Simulation summary

Calculations on the Zr-Lu pair (Zr_Hf–Lu_Hf) in monoclinic hafnium dioxide (#14) (charge 0, spin 1/2, about C1 symmetry, nucleus: Hf with 7 O at 2.04 to 2.20 Å, 2.11 Å from the atom with the most spin) with r2SCAN on HSE06 geometries yield a Voronoi spin population of the atom of -0.015 electrons.

Calculations on a substitutional Mg impurity at the Si site in beta-silicon carbide (3C polytype, charge -1, spin 1/2, about C3v symmetry, nucleus: Si with 4 C at 1.82 to 1.90 Å, 3.78 Å from the atom with the most spin, mean of 6 alike) with r2SCAN on HSE06 geometries yield a Voronoi spin population of the atom of -0.001 electrons.